Computed values

crystal  space group  experimental value  theory  result
AgZn2AlTe4  No. 121  -  r2SCAN, quasi-harmonic to first order  mean linear thermal expansion at 300 K by r2SCAN 8.7 10⁻⁶/K; mean linear thermal expansion from 300 to 1000 K by r2SCAN 9.1 10⁻⁶/K; mean Grüneisen parameter at 300 K by r2SCAN 0.94; thermal pressure coefficient at 300 K by r2SCAN 1.25 MPa/K
V-phase Nb4Ni4Si7  -  -  r2SCAN, quasi-harmonic to first order  mean linear thermal expansion at 300 K by r2SCAN 8.3 10⁻⁶/K; mean linear thermal expansion from 300 to 1000 K by r2SCAN 9.1 10⁻⁶/K; mean Grüneisen parameter at 300 K by r2SCAN 1.83; thermal pressure coefficient at 300 K by r2SCAN 5.11 MPa/K
Cr4GeS8  F-43m  -  r2SCAN, quasi-harmonic to first order  mean linear thermal expansion at 300 K by r2SCAN 9.7 10⁻⁶/K; mean linear thermal expansion from 300 to 1000 K by r2SCAN 10.6 10⁻⁶/K; mean Grüneisen parameter at 300 K by r2SCAN 0.917; thermal pressure coefficient at 300 K by r2SCAN 1.79 MPa/K
Mg2ZnN2  I4/mmm  -  r2SCAN, quasi-harmonic to first order  mean linear thermal expansion at 300 K by r2SCAN 10.8 10⁻⁶/K; mean linear thermal expansion from 300 to 1000 K by r2SCAN 12.7 10⁻⁶/K; mean Grüneisen parameter at 300 K by r2SCAN 1.36; thermal pressure coefficient at 300 K by r2SCAN 3.68 MPa/K; thermal expansion along a at 300 K by r2SCAN 14.1 10⁻⁶/K; thermal expansion along b at 300 K by r2SCAN 14.1 10⁻⁶/K
TmMnGe  No. 62  -  r2SCAN, quasi-harmonic to first order  mean linear thermal expansion at 300 K by r2SCAN 12.0 10⁻⁶/K; mean linear thermal expansion from 300 to 1000 K by r2SCAN 12.3 10⁻⁶/K; mean Grüneisen parameter at 300 K by r2SCAN 1.47; thermal pressure coefficient at 300 K by r2SCAN 3.08 MPa/K
Ni19Ge12  No. 5  -  r2SCAN, quasi-harmonic to first order  mean linear thermal expansion at 300 K by r2SCAN 12.4 10⁻⁶/K; mean linear thermal expansion from 300 to 1000 K by r2SCAN 13.1 10⁻⁶/K; mean Grüneisen parameter at 300 K by r2SCAN 1.98; thermal pressure coefficient at 300 K by r2SCAN 6.28 MPa/K
Th2N2Te  I4/mmm  -  r2SCAN, quasi-harmonic to first order  mean linear thermal expansion at 300 K by r2SCAN 10.0 10⁻⁶/K; mean linear thermal expansion from 300 to 1000 K by r2SCAN 10.52 10⁻⁶/K; mean Grüneisen parameter at 300 K by r2SCAN 1.51; thermal pressure coefficient at 300 K by r2SCAN 2.39 MPa/K
LaRhP  No. 109  -  r2SCAN, quasi-harmonic to first order  mean linear thermal expansion at 300 K by r2SCAN 9.0 10⁻⁶/K; mean linear thermal expansion from 300 to 1000 K by r2SCAN 9.6 10⁻⁶/K; mean Grüneisen parameter at 300 K by r2SCAN 1.711; thermal pressure coefficient at 300 K by r2SCAN 3.29 MPa/K
Y3AlN  No. 221  -  r2SCAN, quasi-harmonic to first order  mean linear thermal expansion at 300 K by r2SCAN 8.3 10⁻⁶/K; mean linear thermal expansion from 300 to 1000 K by r2SCAN 9.1 10⁻⁶/K; mean Grüneisen parameter at 300 K by r2SCAN 1.31; thermal pressure coefficient at 300 K by r2SCAN 2.28 MPa/K
Cu8Ge  No. 139  -  r2SCAN, quasi-harmonic to first order  mean linear thermal expansion at 300 K by r2SCAN 16.5 10⁻⁶/K; mean linear thermal expansion from 300 to 1000 K by r2SCAN 17.2 10⁻⁶/K; mean Grüneisen parameter at 300 K by r2SCAN 2.24; thermal pressure coefficient at 300 K by r2SCAN 7.46 MPa/K
Lu2RuCu3Si4  No. 115  -  r2SCAN, quasi-harmonic to first order  mean linear thermal expansion at 300 K by r2SCAN 10.8 10⁻⁶/K; mean linear thermal expansion from 300 to 1000 K by r2SCAN 11.7 10⁻⁶/K; mean Grüneisen parameter at 300 K by r2SCAN 1.80; thermal pressure coefficient at 300 K by r2SCAN 4.42 MPa/K
ZrTiN  No. 109  -  r2SCAN, quasi-harmonic to first order  mean linear thermal expansion at 300 K by r2SCAN 5.3 10⁻⁶/K; mean linear thermal expansion from 300 to 1000 K by r2SCAN 6.23 10⁻⁶/K; mean Grüneisen parameter at 300 K by r2SCAN 1.15; thermal pressure coefficient at 300 K by r2SCAN 2.69 MPa/K
BaBeSiO4  No. 8  -  r2SCAN, quasi-harmonic to first order  mean linear thermal expansion at 300 K by r2SCAN 10.6 10⁻⁶/K; mean linear thermal expansion from 300 to 1000 K by r2SCAN 12.2 10⁻⁶/K; mean Grüneisen parameter at 300 K by r2SCAN 1.44; thermal pressure coefficient at 300 K by r2SCAN 2.87 MPa/K
La3GaO6  No. 36  -  r2SCAN, quasi-harmonic to first order  mean linear thermal expansion at 300 K by r2SCAN 9.2 10⁻⁶/K; mean linear thermal expansion from 300 to 1000 K by r2SCAN 10.2 10⁻⁶/K; mean Grüneisen parameter at 300 K by r2SCAN 1.54; thermal pressure coefficient at 300 K by r2SCAN 3.33 MPa/K
delta′-Ti2N  I41/amd  -  r2SCAN, quasi-harmonic to first order  mean linear thermal expansion at 300 K by r2SCAN 5.0 10⁻⁶/K; mean linear thermal expansion from 300 to 1000 K by r2SCAN 6.24 10⁻⁶/K; mean Grüneisen parameter at 300 K by r2SCAN 1.10; thermal pressure coefficient at 300 K by r2SCAN 2.82 MPa/K
Al6MoO12  R-3  -  r2SCAN, quasi-harmonic to first order  mean linear thermal expansion at 300 K by r2SCAN 7.5 10⁻⁶/K; mean linear thermal expansion from 300 to 1000 K by r2SCAN 9.4 10⁻⁶/K; mean Grüneisen parameter at 300 K by r2SCAN 1.68; thermal pressure coefficient at 300 K by r2SCAN 5.24 MPa/K
SrTe3O8  No. 15  -  r2SCAN, quasi-harmonic to first order  mean linear thermal expansion at 300 K by r2SCAN 11.0 10⁻⁶/K; mean linear thermal expansion from 300 to 1000 K by r2SCAN 11.7 10⁻⁶/K; mean Grüneisen parameter at 300 K by r2SCAN 0.65; thermal pressure coefficient at 300 K by r2SCAN 1.42 MPa/K; thermal expansion along a at 300 K by r2SCAN 13.2 10⁻⁶/K; thermal expansion along b at 300 K by r2SCAN 11.5 10⁻⁶/K
NiAs-type TiSb  -  -  r2SCAN+rVV10, quasi-harmonic to first order  mean linear thermal expansion at 300 K by r2SCAN 8.4 10⁻⁶/K; mean linear thermal expansion from 300 to 1000 K by r2SCAN 9.0 10⁻⁶/K; mean Grüneisen parameter at 300 K by r2SCAN 1.31; thermal pressure coefficient at 300 K by r2SCAN 2.38 MPa/K
Sc3SeS2  No. 164  -  r2SCAN, quasi-harmonic to first order  mean linear thermal expansion at 300 K by r2SCAN 13.3 10⁻⁶/K; mean linear thermal expansion from 300 to 1000 K by r2SCAN 14.4 10⁻⁶/K; mean Grüneisen parameter at 300 K by r2SCAN 1.86; thermal pressure coefficient at 300 K by r2SCAN 3.85 MPa/K
CsCl-type MnNi  -  -  r2SCAN, quasi-harmonic to first order  mean linear thermal expansion at 300 K by r2SCAN 9.29 10⁻⁶/K; mean linear thermal expansion from 300 to 1000 K by r2SCAN 9.7 10⁻⁶/K; mean Grüneisen parameter at 300 K by r2SCAN 1.35; thermal pressure coefficient at 300 K by r2SCAN 4.18 MPa/K
ScHf2N3  No. 71  -  r2SCAN, quasi-harmonic to first order  mean linear thermal expansion at 300 K by r2SCAN 6.5 10⁻⁶/K; mean linear thermal expansion from 300 to 1000 K by r2SCAN 7.69 10⁻⁶/K; mean Grüneisen parameter at 300 K by r2SCAN 1.74; thermal pressure coefficient at 300 K by r2SCAN 4.91 MPa/K
sigma-phase Nb2Rh  -  -  r2SCAN, quasi-harmonic to first order  mean linear thermal expansion at 300 K by r2SCAN 7.1 10⁻⁶/K; mean linear thermal expansion from 300 to 1000 K by r2SCAN 7.4 10⁻⁶/K; mean Grüneisen parameter at 300 K by r2SCAN 1.92; thermal pressure coefficient at 300 K by r2SCAN 4.66 MPa/K
CaAs2O6  P-31m  -  r2SCAN, quasi-harmonic to first order  mean linear thermal expansion at 300 K by r2SCAN 6.04 10⁻⁶/K; mean linear thermal expansion from 300 to 1000 K by r2SCAN 7.6 10⁻⁶/K; mean Grüneisen parameter at 300 K by r2SCAN 0.86; thermal pressure coefficient at 300 K by r2SCAN 2.13 MPa/K
Sc2InAl2  No. 127  -  r2SCAN, quasi-harmonic to first order  mean linear thermal expansion at 300 K by r2SCAN 12.7 10⁻⁶/K; mean linear thermal expansion from 300 to 1000 K by r2SCAN 13.6 10⁻⁶/K; mean Grüneisen parameter at 300 K by r2SCAN 1.552; thermal pressure coefficient at 300 K by r2SCAN 2.89 MPa/K
Nb4CrSi3  I4/mcm  -  r2SCAN, quasi-harmonic to first order  mean linear thermal expansion at 300 K by r2SCAN 6.9 10⁻⁶/K; mean linear thermal expansion from 300 to 1000 K by r2SCAN 7.6 10⁻⁶/K; mean Grüneisen parameter at 300 K by r2SCAN 1.56; thermal pressure coefficient at 300 K by r2SCAN 3.77 MPa/K
MnCoGa  P3m1  -  r2SCAN, quasi-harmonic to first order  mean linear thermal expansion at 300 K by r2SCAN 14.62 10⁻⁶/K; mean linear thermal expansion from 300 to 1000 K by r2SCAN 15.6 10⁻⁶/K; mean Grüneisen parameter at 300 K by r2SCAN 1.77; thermal pressure coefficient at 300 K by r2SCAN 5.54 MPa/K
YNi5Ge3  No. 62  -  r2SCAN, quasi-harmonic to first order  mean linear thermal expansion at 300 K by r2SCAN 11.5 10⁻⁶/K; mean linear thermal expansion from 300 to 1000 K by r2SCAN 12.2 10⁻⁶/K; mean Grüneisen parameter at 300 K by r2SCAN 1.88; thermal pressure coefficient at 300 K by r2SCAN 5.36 MPa/K
MgRh2P  Pnma  -  r2SCAN, quasi-harmonic to first order  mean linear thermal expansion at 300 K by r2SCAN 11.5 10⁻⁶/K; mean linear thermal expansion from 300 to 1000 K by r2SCAN 12.4 10⁻⁶/K; mean Grüneisen parameter at 300 K by r2SCAN 2.02; thermal pressure coefficient at 300 K by r2SCAN 5.30 MPa/K
MAX-phase Cr2AlC  -  linear thermal expansion coefficient 13.3 10⁻⁶/K (211 MAX phase, polycrystal, dilatometry)  r2SCAN, quasi-harmonic to first order  mean linear thermal expansion at 300 K by r2SCAN 9.3 10⁻⁶/K; mean linear thermal expansion from 300 to 1000 K by r2SCAN 11.11 10⁻⁶/K; mean Grüneisen parameter at 300 K by r2SCAN 1.51; thermal pressure coefficient at 300 K by r2SCAN 4.36 MPa/K
Y2NiZn  No. 38  -  r2SCAN, quasi-harmonic to first order  mean linear thermal expansion at 300 K by r2SCAN 11.96 10⁻⁶/K; mean linear thermal expansion from 300 to 1000 K by r2SCAN 12.5 10⁻⁶/K; mean Grüneisen parameter at 300 K by r2SCAN 1.26; thermal pressure coefficient at 300 K by r2SCAN 2.38 MPa/K
moganite (SiO2)  No. 15  SiO2 (amorphous, fused silica): linear thermal expansion coefficient 0.55 10⁻⁶/K (mean); SiO2 (α, P3121): Grüneisen parameter 0.7 (high-temperature limit, thermal expansion data)  r2SCAN, quasi-harmonic to first order  mean linear thermal expansion at 300 K by r2SCAN 11.57 10⁻⁶/K; mean linear thermal expansion from 300 to 1000 K by r2SCAN 13.3 10⁻⁶/K; mean Grüneisen parameter at 300 K by r2SCAN 0.44; thermal pressure coefficient at 300 K by r2SCAN 0.85 MPa/K
Ba2HfO4  I4/mmm  -  r2SCAN, quasi-harmonic to first order  mean linear thermal expansion at 300 K by r2SCAN 9.4 10⁻⁶/K; mean linear thermal expansion from 300 to 1000 K by r2SCAN 10.2 10⁻⁶/K; mean Grüneisen parameter at 300 K by r2SCAN 1.55; thermal pressure coefficient at 300 K by r2SCAN 3.29 MPa/K; thermal expansion along a at 300 K by r2SCAN 8.0 10⁻⁶/K; thermal expansion along b at 300 K by r2SCAN 8.0 10⁻⁶/K